{"formula": "RuAl", "sg": "Pm-3m, No. 221", "case": "free-standing (110) slab, 0.63 nm thick,, 3 atomic layers, 300 K, current along [001]", "xc": "r2SCAN", "remark": "not checked against measurements", "width-normalised Sharvin conductance G_Sh/W [G₀/nm]": 8.37, "ballistic conductance per unit area [×10¹⁵ S/m²]": 1.02, "per-area ballistic conductance ratio (G/A)/(G/A)_bulk": 0.809, "σ/σ_bulk (same constant τ)": 0.600}
{"formula": "Au", "sg": "Fm-3m, No. 225", "case": "free-standing (100) slab, 1.86 nm thick,, 9 atomic layers, 300 K, current along [001]", "xc": "r2SCAN", "remark": "not checked against measurements", "width-normalised Sharvin conductance G_Sh/W [G₀/nm]": 19.5, "ballistic conductance per unit area [×10¹⁵ S/m²]": 0.812, "per-area ballistic conductance ratio (G/A)/(G/A)_bulk": 0.936, "σ/σ_bulk (same constant τ)": 0.893}
{"formula": "NiSi2", "sg": "Fm-3m, No. 225", "case": "free-standing (111) slab, 0.31 nm thick,, 3 atomic layers, both faces Si-terminated and cut 0.78 Å above the next Ni layer, 300 K, current along [10-1]", "xc": "RPBE on rescaled r2SCAN geometries", "remark": "not checked against measurements", "ballistic conductance per unit width at E − E_F = -0.2 eV [G₀/nm]": 3.11, "ballistic conductance per unit width at E − E_F = -0.1 eV [G₀/nm]": 3.73, "ballistic conductance per unit width at E − E_F = +0.1 eV [G₀/nm]": 4.35, "ballistic conductance per unit width at E − E_F = +0.2 eV [G₀/nm]": 4.47}
{"formula": "NiAl", "sg": "Pm-3m", "case": "free-standing 1.29 nm thick (100) film, 9 atomic layers, both faces Al-terminated, 300 K, current along [011]", "xc": "RPBE on rescaled r2SCAN geometries", "remark": "not checked against measurements", "ballistic conductance per unit width at E − E_F = -0.2 eV [G₀/nm]": 17.5, "ballistic conductance per unit width at E − E_F = -0.1 eV [G₀/nm]": 16.1, "ballistic conductance per unit width at E − E_F = +0.1 eV [G₀/nm]": 16.9, "ballistic conductance per unit width at E − E_F = +0.2 eV [G₀/nm]": 17.6}
{"formula": "CoSi2", "sg": "Fm-3m, No. 225", "case": "free-standing (100) slab, 0.71 nm thick,, 5 atomic layers, both faces Si-terminated, with 7.1 H atoms/nm² adsorbed in an ordered layer on the top face, 300 K, current along [001]", "xc": "PBEsol on rescaled r2SCAN geometries", "remark": "not checked against measurements", "ballistic conductance per unit width at E − E_F = -0.2 eV [G₀/nm]": 7.05, "ballistic conductance per unit width at E − E_F = -0.1 eV [G₀/nm]": 6.62, "ballistic conductance per unit width at E − E_F = +0.1 eV [G₀/nm]": 6.83, "ballistic conductance per unit width at E − E_F = +0.2 eV [G₀/nm]": 7.31}
{"formula": "Ta", "sg": "Im-3m", "case": "free-standing 0.67 nm thick (111) film, 7 atomic layers, 300 K, current along [1-21]", "xc": "PBEsol + non-self-consistent spin-orbit coupling on rescaled r2SCAN geometries", "remark": "not checked against measurements; functionals differ widely on its moments", "width-normalised Sharvin conductance G_Sh/W [G₀/nm]": 5.56, "ballistic conductance per unit area [×10¹⁵ S/m²]": 0.650, "per-area ballistic conductance ratio (G/A)/(G/A)_bulk": 0.357, "σ/σ_bulk (same constant τ)": 0.161}
{"formula": "CuAl2", "sg": "I4/mcm, No. 140", "case": "free-standing (110) slab, 1.13 nm thick,, 11 atomic layers, both faces Al-terminated and cut 0.77 Å above the next Cu layer, 300 K, current along [001]", "xc": "r2SCAN", "remark": "not checked against measurements", "ballistic conductance per unit width at E − E_F = -0.2 eV [G₀/nm]": 14.3, "ballistic conductance per unit width at E − E_F = -0.1 eV [G₀/nm]": 13.7, "ballistic conductance per unit width at E − E_F = +0.1 eV [G₀/nm]": 13.8, "ballistic conductance per unit width at E − E_F = +0.2 eV [G₀/nm]": 14.8}
{"formula": "MoSi2", "sg": "I4/mmm, No. 139", "case": "free-standing (101) slab, 1.78 nm thick,, 18 atomic layers, both faces Si-terminated and cut 0.99 Å above the next Mo layer, 300 K, current along [1-1-1]", "xc": "PBEsol + non-self-consistent spin-orbit coupling on rescaled r2SCAN geometries", "remark": "not checked against measurements", "ballistic conductance per unit width at E − E_F = -0.2 eV [G₀/nm]": 7.68, "ballistic conductance per unit width at E − E_F = -0.1 eV [G₀/nm]": 7.17, "ballistic conductance per unit width at E − E_F = +0.1 eV [G₀/nm]": 6.60, "ballistic conductance per unit width at E − E_F = +0.2 eV [G₀/nm]": 5.51}